| compound | system | theory | remark | result |
|---|---|---|---|---|
| bare Ru(0001) | N atom (bonded to 2 C and W) of intact adsorbed W(NtBu)2(NMe2)2, coverage 0.63 per nm² | RPBE ΔSCF on r2SCAN+rVV10 geometries | its lab check passed, but had no case like this; partly dissociated, with a bond stretched by over 18%; at best metastable, as a reacted form is lower | EB(N 1s) (EF = 0, calibrated to one experimental line) 398.10 eV |
| α-quartz SiO2 | aluminum-potassium pair (Al_Si–K_i), charge +1, spin 1/2, about C1 symmetry, nucleus: O with 1 Si at 1.67 Å and 1 Al at 1.79 Å, with the most spin | HSE06 | HSE06, which gave the structure, may spread the hole too far | p-orbital spin population in the atom's PAW sphere 0.482 electrons |